Calculated properties

According to r²SCAN, the (010) facet of Cr2MnAg2S6 (C2/m) (5.1 Å thick) (remark: doubtful: the run may have ended in a false, metastable or unconverged electronic or spin state) has a surface energy of 0.9 J/m².
At the PBEsol level, the (010) surface of InAl3AsSb3 (Cm) (8.7 Å film) shows a surface energy of 0.5 J/m².
At the HSE06 level, the (100) surface of HfGaAl (P4/nmm) (9.6 Å film) (remark: doubtful: it includes the strain energy of another functional's geometry) shows a surface energy of 1.8 J/m².
At the LDA level, the (001) facet of GeSiO4 (P-421m) (11.2 Å thick) (remark: doubtful: it includes the strain energy of another functional's geometry) shows a surface energy of 2.9 J/m².
According to LDA, the (001) facet of Zr2YN3 (I4/mmm) (13.9 Å thick) (remark: doubtful: it includes the strain energy of another functional's geometry) has a surface energy of 1.9 J/m².
According to HSE06, the (001) facet of RhNb (P21/m) (9.7 Å thick) (remark: doubtful: it includes the strain energy of another functional's geometry) has a surface energy of 2.3 J/m².
According to PBEsol, the (100) surface of LaYO2Te (I4mm) (4.0 Å film) has a surface energy of 0.8 J/m².
At the BEEF-vdW level, the (010) facet of In3YLa2Te6 (C2/m) (20.0 Å thick) (remark: doubtful: it includes the strain energy of another functional's geometry) shows a surface energy of 0.5 J/m².
At the SG4 level, the (100) facet of Cu3Ir (P4/nmm) (6.7 Å thick) (remark: doubtful: it includes the strain energy of another functional's geometry) shows a surface energy of 2.4 J/m².
According to HSE06, the (10-11) surface of Ta10Ge7 (P-31m) (8.4 Å film) (remark: doubtful: it includes the strain energy of another functional's geometry) has a surface energy of 1.9 J/m².
At the LDA level, the (110) facet of AgAu4Ni (P4/mmm) (8.1 Å thick) (remark: doubtful: it includes the strain energy of another functional's geometry) shows a surface energy of 1.8 J/m².
According to PET-MAD-S 1.6 (machine-learned potential), the (100) facet of AgRaPoF (P4/nmm) (9.4 Å thick) has a surface energy of 0.5 J/m².
According to r2SCAN+rVV10, the (11-20) facet of ScAcTeO6 (P312) (8.0 Å thick) has a surface energy of 1.5 J/m².
According to optB88-vdW, the (100) facet of Ga2In2BAs5 (I-4m2) (5.9 Å thick) (remark: doubtful: it includes the strain energy of another functional's geometry) has a surface energy of 0.7 J/m².
At the vdW-DF level, the (110) surface of AuSn4Sb2 (C2/m) (7.9 Å film) (remark: doubtful: it includes the strain energy of another functional's geometry) shows a surface energy of 0.2 J/m².
According to PET-OMAD-S (machine-learned potential), the (11-20) facet of Ta2CN (P-6m2) (4.5 Å thick) has a surface energy of 2.9 J/m².